Calculated properties

[ωB97X-D3(BJ)] gaseous GeMe2(OMe)⁺, singlet, cation of: methoxodimethylgermanium: zero-point energy = 3.160 eV
[ωB97X-D3(BJ)] gaseous Sc(OH)3⁺, doublet, cation of: trihydroxoscandium: zero-point energy = 1.018 eV, lowest normal-mode frequency (harmonic) = 101 1/cm, ω_max (harmonic) = 3924 1/cm
[ωB97X-D3(BJ)] gaseous InMe(dmp)⁺, singlet, cation of: (3-dimethylaminopropyl)(methyl)indium: zero-point energy = 5.609 eV
[ωB97X-D3(BJ)] gaseous CBrI2⁻, singlet, anion of: bromodiiodomethyl radical: zero-point energy = 0.114 eV
[ωB97X-D3(BJ)] gaseous W(CO)3⁺, doublet, cation of: tricarbonyltungsten: zero-point energy = 0.678 eV, lowest normal-mode frequency (harmonic) = 84 1/cm, ω_max (harmonic) = 2217 1/cm
[ωB97X-D3(BJ)] gaseous CH3CCl3⁻, doublet, in loosely held pieces, anion of: 1,1,1-trichloroethane: zero-point energy = 1.211 eV, lowest normal-mode frequency (harmonic) = 26 1/cm, ω_max (harmonic) = 3142 1/cm
[ωB97X-D3(BJ)] gaseous Cu(acac)(NCMe)⁺, doublet, cation of: (acetonitrile)(acetylacetonato)copper: zero-point energy = 4.393 eV
[ωB97X-D3(BJ)] gaseous HfPhCl3⁻, doublet, anion of: trichloro(phenyl)hafnium: zero-point energy = 2.531 eV
[ωB97X-D3(BJ)] gaseous MoCl3Br2⁺, singlet, cation of: dibromotrichloromolybdenum (remark: a ground state's spin is unsure): zero-point energy = 0.179 eV, lowest normal-mode frequency (harmonic) = 23 1/cm, ω_max (harmonic) = 464 1/cm
[ωB97X-D3(BJ)] gaseous MoBr2⁺, quartet, cation of: molybdenum dibromide: zero-point energy = 0.047 eV
[ωB97X-D3(BJ)] gaseous CrO(OH)⁻, quintet, anion of: hydroxooxochromium: zero-point energy = 0.393 eV
[ωB97X-D3(BJ)] gaseous FeCl2(CO)⁺, sextet, cation of: carbonyldichloroiron: zero-point energy = 0.270 eV, lowest normal-mode frequency (harmonic) = 38 1/cm, ω_max (harmonic) = 2372 1/cm